{"formula": "CH2NC(CH3)NC on the (111) surface of nickel", "xc": "rev-vdW-DF2", "d(C_ads–Ni_surf), shortest [Å]": 1.88, "d(N_ads–Ni_surf), shortest [Å]": 1.85, "r_max(C–N), adsorbate-internal bonds [Å]": 1.43, "d(C–C) in the adsorbate [Å]": 1.50}
{"formula": "zinc-blende aluminium antimonide", "case": "Ru in an interstitial position", "xc": "r2SCAN+rVV10 with HSE06 band edges", "remark": "a lower state may be missing; a charge may not be stable; a further charge may be stable", "most positive stable charge state [e]": 2, "minimum stable charge q_min [e]": -2}
{"formula": "SiO2 (amorphous, ordinary density, from bond switching)", "case": "one CH4 molecule, at one cell's bottleneck, in a ring of 10 Si and 10 O atoms, centred 2.54 Å from the nearest atom of the undisturbed glass, closest contact H to O 2.16 Å, at the transition state", "xc": "r2SCAN+rVV10", "remark": "the glass is a bond-switching model", "7th highest harmonic frequency of the guest (host atoms fixed) [cm⁻¹]": 1350, "8th highest harmonic frequency of the guest (host atoms fixed) [cm⁻¹]": 1340, "9th highest harmonic frequency of the guest (host atoms fixed) [cm⁻¹]": 1320, "10th highest harmonic frequency of the guest (host atoms fixed) [cm⁻¹]": 470, "11th highest harmonic frequency of the guest (host atoms fixed) [cm⁻¹]": 330, "12th highest harmonic frequency of the guest (host atoms fixed) [cm⁻¹]": 300}
{"formula": "an isolated pair of neutral Ca and W atoms", "case": "lowest electronic state found, positive if the W end is positive", "xc": "scalar-relativistic r2SCAN", "dipole moment at a separation of 2.2 Å [D]": -4.24, "dipole moment at a separation of 2.4 Å [D]": -0.98, "dipole moment at a separation of 2.6 Å [D]": -1.12}
{"formula": "amorphous Al2O3 with 7.2 F per nm²", "case": "surface F atom (bonded to 2 Al; 0.2 Å above the adsorbate-free surface's top heavy atom) beside intact adsorbed SiF4, coverage 0.90 per nm²", "xc": "PBEsol ΔSCF on r2SCAN+rVV10 geometries", "remark": "its lab check passed, but had no case like this; one small patch, and a learned potential made the glass; the surface is metastable, as it has a lower form; at best metastable, as a reacted form is lower; a bond of the surface opens", "F 1s core-electron binding energy (CEBE) from the adsorbate-free substrate's vacuum level on a scale anchored to one measured line [eV]": 692.89}
{"formula": "face-centred cubic iridium (111) surface carrying one ruthenium adatom per surface cell", "case": "102 Å² surface cell", "xc": "DFT-r2SCAN", "remark": "not checked against measurements", "fraction of reflected electrons with conserved in-plane wavevector": 0.55, "interband reflection fraction for electrons": 0.48}
{"formula": "RuSi", "sg": "Pm-3m", "case": "0.2 at.% excess Si", "xc": "r2SCAN + dilute-defect thermodynamics", "remark": "this method missed its lab check on diffusion in compounds; a lower path may exist", "apparent activation energy for interstitial-mediated diffusion at 300 °C, Ru interstitial, formation plus migration [eV]": 9.40, "apparent activation energy for interstitial-mediated diffusion at 300 °C, Si interstitial, formation plus migration [eV]": 6.12}
{"formula": "gas-phase reaction TaO(NH2)3 → TaO(NH2)2 + NH2", "xc": "PBE0-D3(BJ)", "remark": "a structure keeps a stray imaginary mode", "d_reactant(Ta-N), leaving ligand [Å]": 1.983, "total Wiberg-Mayer bond order to the leaving ligand": 1.00, "relaxed bond force constant k_relaxed for the bond that dissociates [N/m]": 364, "total Bader charge of the departing ligand in the reactant complex [e]": -0.56, "De to unrelaxed fragments [kJ/mol]": 457}
{"formula": "gaseous IrF(CO)3⁺", "case": "doublet, cation of: tricarbonylfluoroiridium", "xc": "ωB97X-D3(BJ)", "Hirshfeld α − β electron population per carbonyl ligand": 0.01}
{"formula": "single Rh adatom on Rh(111) with a 3:1 Rh:Pb mixed surface layer", "xc": "transition-state theory on RPBE with PBEsol's prefactor", "remark": "not checked against measurements; the added element's arrangement is assumed", "jump rate per path along the easiest diffusion direction at 25 °C [s⁻¹]": 420, "jump rate per path along the easiest diffusion direction at 100 °C [s⁻¹]": 31000, "jump rate per path along the easiest diffusion direction at 250 °C [s⁻¹]": 4.3e+06, "jump rate per path along the easiest diffusion direction at 400 °C [s⁻¹]": 6.5e+07}
{"formula": "transfer of one Cl atom from adsorbed SiClN(C(CH3)(NCH(CH3)2))(CH(CH3)2) to the Ni-terminated δ-Ni2Si(100) surface (cell axes b < a < c) to leave adsorbed SiN(C(CH3)(NCH(CH3)2))(CH(CH3)2)", "xc": "harmonic transition-state theory on r2SCAN+rVV10//rev-vdW-DF2", "remark": "the same calculation in rev-vdW-DF2 missed its lab check on barriers; the surface itself rearranges", "log10 of the site-normalized backward rate constant in s⁻¹ at unit coverages, 300 °C": 9.3}
{"formula": "CHCHCHCC(a) → CHCHCH(a) + C2(a) at the Al-terminated RuAl(100) surface", "xc": "rev-vdW-DF2", "remark": "this method missed its lab check; the barrier may be too low, as DFT didn't follow the whole path", "energy barrier for the surface reaction from the adsorbed initial state [eV]": 1.15}